Rb₂LiCoCl₆ (space group P3̄m1, trigonal) was studied in PET-OMat-S (machine-learned potential) (remark: without LO-TO splitting), where its ω_max(Γ) equals 343 cm^-1.
Within RS-DDH, P substituting for S (next to 3 Ba, 1 Ca and 2 Sr) in Ba2SrCaS4 (space group P2/m) (1 in 16) (remark: doubtful: differences from other cells or methods may come from unequal k-meshes, smearings or other settings) is found to have a maximum site-projected spin moment of 0.331 μ_B.
Within r2SCAN, Fe incorporated on the Mn sublattice (Fe_Mn) (site 2 of 4) in ordered MnP₀.₂₅As₀.₇₅ (space group Pm, monoclinic) (substituted fraction x = 1/16) is found to have a DOS near EF (about ±0.4 eV) of 0.440 states/eV per atom, a spin polarization P close to the Fermi level of 4.95 %, a total magnetic moment per cell of 56.68 μ_B and a maximum site-projected spin moment of 3.810 μ_B.
Zr3TaS8 (space group R-3m) was studied in BEEF-vdW, where its calculated band gap Eg equals 0.00 eV.
A neutral Sr vacancy in Sr2FeAs2O6 (space group C2/m) (33-atom cell, from the pure elements) was studied in HSE06 (remark: doubtful: it includes the strain energy of another functional's geometry), where its E_form equals 4.42 eV.
I incorporated on the Te sublattice (I_Te) (site 4 of 4) in NbWMo₂Te₈ (space group P6̄m2, hexagonal) (substituted fraction x = 1/32) was studied in r2SCAN (remark: doubtful: the cells may differ in a second way, such as a distortion that only some of them made, so their differences needn't come from the stated change), where its DOS near EF (about ±0.4 eV) equals 0.311 states/eV per atom.
Cs2PuO2Cl4 (space group C2/m) was studied in PBEsol, where its maximum site-projected spin moment equals 1.632 μ_B.
Within PET-OMAD-S (machine-learned potential), the (112̄0) surface of BaAgZn₂ (space group R3m, rhombohedral) (thickness t = 11.2 Å) is found to have a surface energy per unit area of 0.64 J m⁻².
Within PBEsol, a neutral Mg vacancy (next to 1 Ca, 10 Mg and 1 Zr) in CaMg14Zr (space group P-6m2) (32-atom cell) (remark: doubtful) is found to have a DOS near EF (about ±0.4 eV) of 0.537 states/eV per atom.
The (100) surface of La₂NBi (space group P4/nmm, tetragonal) (thickness t = 4.8 Å) was studied in BLYP, where its ionization energy equals 2.49 eV.
Within LDA, a neutral Ga antisite on the Al site (Ga_Al) (site 3 of 3) in InGa₃Al₄As₈ (space group C2, monoclinic) (32-atom cell, μi = μi(pure element)) (remark: doubtful: it includes the strain energy of another functional's geometry) is found to have an E_form of 0.35 eV.
The (001) surface of SrY₂F₈ (space group C2, monoclinic) (thickness t = 5.1 Å) was studied in HSE12, where its calculated band gap Eg equals 9.12 eV.
Within r²SCAN+rVV10, neutral O in an interstitial position (Oᵢ) in Sc₂Pt₃Al (space group R3̄m, rhombohedral) (24 atoms per supercell) is found to have a DOS near EF (about ±0.4 eV) of 0.426 states/eV per atom.
Within r2SCAN, a neutral N interstitial in Sr5Ge2Si (space group I4/mcm) (32-atom cell, from the pure elements) is found to have an E_form of -1.02 eV.
Ga incorporated on the Fe sublattice (Ga_Fe) in R-phase BiFeO₃ (substituted fraction x = 1/8) was studied in r²SCAN+rVV10, where its total magnetic moment per cell equals 5 μ_B and its maximum site-projected spin moment equals 3.904 μ_B.
Within PET-MAD-S 1.6 (machine-learned potential), ordered Nb₃In₀.₅Ga₀.₅ (space group Pm3̄, cubic) is found to have a volume per atom of 18.1 Å3/atom.
Within PBEsol, the (100) surface of Zr2PtSi2 (space group Immm) (3.8 Å film) is found to have a vacuum work function of 4.13 eV.
Within PET-OMat-S (machine-learned potential), CoMn (space group Pm3̄m, cubic) is found to have a volume per atom of 11.6 Å3/atom.
A film, in (100) orientation, of Pt₄Ni₅ (thickness ≈ 8 Å, indexed as {110} in the underlying cubic cell, Co substituted for the outermost Ni) was studied in HSEsol (remark: doubtful: the cells may be in different spin or electronic states, so their differences needn't come from the stated change), where its magnetization M equals 0.93 μB per atom.
Neutral interstitial Cl (Clᵢ) in Na₂PbMnCl₆ (space group R3, rhombohedral) (30-atom cell, μi = μi(pure element)) was studied in HSE06, where its E_form equals 0.95 eV.
Within r²SCAN+D4, KHSeO3 (space group P-1) is found to have a volume per atom of 13.9 Å3/atom.
Within r2SCAN, the (100) surface of BaGa2Ge2 (space group I4/mmm) (4.5 Å film) is found to have an average nearest-neighbor distance of 2.797 angstrom, a slab thickness d between the centres of the outermost atoms of 2.761 angstrom and a minimum interatomic distance of 2.646 angstrom.
Within optB86b-vdW, P incorporated on the Ge sublattice (P_Ge) (site 1 of 11) in SnGe₁₁ (space group Pm, monoclinic) (substituted fraction x = 1/44) (remark: doubtful: it includes the strain energy of another functional's geometry) is found to have an energy of substitution of 0.33 eV.
A neutral Al antisite on the Au site (Al_Au) in Ti₃AuAl₂ (space group P4/mmm, tetragonal) (24 atoms per supercell) was studied in HSE06, where its DOS near EF (about ±0.4 eV) equals 0.644 states/eV per atom.